DFT results

## ilmenite-type LiTaO3 (R-3)
PW91 results
remark: doubtful: it includes the strain energy of another functional's geometry
ΔE_f: -2.7 eV atom⁻¹
measured: LiTaO3 (hexagonal, R3c): formation enthalpy = -1419.2 kJ/mol (298 K)

## ordered Ba0.5Sr0.5TiO3 (P4/mmm, no. 123)
SCAN results
remark: doubtful: it includes the strain energy of another functional's geometry
ΔE_f: -3.5 eV atom⁻¹

## ordered Sc0.25Al0.75BN2 (Pm, no. 6)
DFT-LDA results
remark: doubtful: it includes the strain energy of another functional's geometry
ΔE_f: -1.5 eV atom⁻¹

## PbZnSSe (P3m1, no. 156)
AM05 results
remark: doubtful: it includes the strain energy of another functional's geometry
ΔE_f: -0.5 eV atom⁻¹